Computed values

## diamond-cubic Ge in No. 227, Fe interstitial, at the measured lattice, charge +1, spin 3/2, about C3v symmetry, nucleus: Ge with 4 Ge at 2.44 to 2.45 Å, 4.73 Å from the atom with the most spin, mean of 3 alike
PBEsol on HSE06 geometries results
remark: the isotropic part lacks core polarization
isotropic ⁷³Ge hyperfine constant: -1.39 MHz
⁷³Ge dipolar hyperfine constant T (A∥ = a_iso + 2T): -0.13 MHz